When intermetallic DyGa in Cmcm is calculated with DFT-PBE (remark: 4f moments left out), the net magnetic moment is 0.00 μB/atom.
When lead iron fluoride (PbFeF7) in C2/c is calculated with r2SCAN+U, the theoretical least direct gap is 2.97 eV.